Simulation summary

Task: estimate the r2SCAN with semicore states result for an In atom (bonded to 4 O at 2.04 to 2.11 Å) in InGaZnO4 in a low-density amorphous state at 5.53 g/cm³ (quenched structure 6, no defects) (remark: such values missed their lab check, which had only other elements; a learned potential made the glass).
Answer: ¹¹⁵In quadrupolar coupling constant C_Q -209 MHz